First-principles data

We ran PBEsol on ordered InAs₀.₄Sb₀.₆ (R3m, #160) (+0.75% (112̄0) biaxial strain) and found that its lowest Γ-point phonon frequency excluding acoustic modes (imaginary reported as negative) is 25.43 cm-1.
When ordered VGe₀.₂₅Sn₀.₇₅ (P4̄3m, #215) is calculated with PET-OMat-S (machine-learned potential) (remark: not the ground state), the lowest Γ-point phonon frequency excluding acoustic modes (imaginary reported as negative) is -59.57 cm-1.
When V₂SiSb₃ (P4̄m2, #115) is calculated with PBEsol, the lowest Γ-point phonon frequency excluding acoustic modes (imaginary reported as negative) is 96.38 cm-1, the phonon-limited basal-plane resistivity at 300 K is 110.3 μΩ·cm, the ρph(300 K) along c is 123.4 μΩ·cm, the electron-phonon interaction constant lambda is 0.439 and the electron mean free path at 300 K is 2.673 nm.
We ran HSE06 on K4H2ClBr (P2/m) (+3% biaxial strain in the (001) plane, other dimensions held) and found that its lowest Γ-point phonon frequency excluding acoustic modes (imaginary reported as negative) is 51.87 cm-1.
We ran PBEsol on HgAl2Se2 (R-3m) (remark: doubtful: it relaxed to a cell whose proportions differ from the given one's by over 8%) and found that its lowest Γ-point phonon frequency excluding acoustic modes (imaginary reported as negative) is 13.35 cm-1, its average high-frequency dielectric constant is 7.477 and its long-wavelength index of refraction (isotropic average) is 2.734.
When AgNi₂AlO₄ (I4̄2m, #121) is calculated with r2SCAN (remark: doubtful: the run may have ended in a false, metastable or unconverged electronic or spin state), the lowest Γ-point phonon frequency excluding acoustic modes (imaginary reported as negative) is -1359 cm-1.
When Al₆N₅As (P31m, #157) is calculated with PET-OMat-S (machine-learned potential), the lowest Γ-point phonon frequency excluding acoustic modes (imaginary reported as negative) is 167.4 cm-1, the directionally averaged lattice thermal conductivity κL at 300 K is 35.10 W/mK, the in-plane (⊥ c) lattice thermal conductivity at 300 K is 32.25 W/mK, the c-axis lattice thermal conductivity at 300 K is 40.81 W/mK and the orientation-averaged phonon thermal conductivity at 300 K for isotopically pure material is 35.11 W/mK.
We ran SevenNet-l3i5 (machine-learned potential) on LaLuAg₂Cu₂Zn₆ (Imm2, #44) (under biaxial strain of +1.6% in the (010) plane, other dimensions fixed) and found that its lowest Γ-point phonon frequency excluding acoustic modes (imaginary reported as negative) is 36.32 cm-1.
We ran r2SCAN on MnFePtAl (F4̄3m, #216) (remark: doubtful: the run may have ended in a false, metastable or unconverged electronic or spin state) and found that its lowest Γ-point phonon frequency excluding acoustic modes (imaginary reported as negative) is -275.6 cm-1.
When Pd6CuAu2Zn3 (Cmmm) is calculated with r2SCAN, the lowest Γ-point phonon frequency excluding acoustic modes (imaginary reported as negative) is 70.57 cm-1.
We ran r2SCAN on monoclinic hafnium oxide (uniaxially strained by -3.6% along [100]) and found that its lowest Γ-point phonon frequency excluding acoustic modes (imaginary reported as negative) is 133.7 cm-1, its directionally averaged lattice thermal conductivity κL at 300 K is 14.05 W/mK and its orientation-averaged phonon thermal conductivity at 300 K for isotopically pure material is 14.10 W/mK. Experiment gives unstrained HfO2 (monoclinic, P21/c) a thermal conductivity of 1.67 W/(m K) (311 K).
When Mg₃YCu₄ (P4/mmm, #123) is calculated with PET-OMAD-S (machine-learned potential), the lowest Γ-point phonon frequency excluding acoustic modes (imaginary reported as negative) is 12.39 cm-1.
When SrMoF₆ (I4/m, #87) is calculated with r2SCAN (remark: doubtful: the run may have ended in a false, metastable or unconverged electronic or spin state), the lowest Γ-point phonon frequency excluding acoustic modes (imaginary reported as negative) is -1433 cm-1.
When SrSnHgO₂Cl₂ (Cm, #8) is calculated with MACE-MPA-0 (machine-learned potential), the lowest Γ-point phonon frequency excluding acoustic modes (imaginary reported as negative) is 58.25 cm-1.
We ran r2SCAN on Mg₂CdS₂Se (Cmc2₁, #36) and found that its lowest Γ-point phonon frequency excluding acoustic modes (imaginary reported as negative) is 53.00 cm-1, its average high-frequency dielectric constant is 4.454 and its long-wavelength index of refraction (isotropic average) is 2.111.
When ordered Mg₀.₇₅Hg₀.₂₅O (Pmmm, #47) is calculated with PBEsol, the lowest Γ-point phonon frequency excluding acoustic modes (imaginary reported as negative) is -77.05 cm-1.